optB86b-vdW on r2SCAN geometries gives dissolved Ir in tetragonal Al3Nb in I4/mmm (element-rich limits at μi = μi(pure element) or where a vacancy formation energy reaches zero, other compounds neglected) (remark: the same calculation in r2SCAN missed its lab check) an activation energy for Al-vacancy-mediated diffusion at equilibrium under Nb-rich conditions, referenced to the most stable site of 3.53 eV and an equilibrium activation energy for diffusion by the Al vacancy mechanism, relative to its most stable site (Al-rich limit) of 5.41 eV.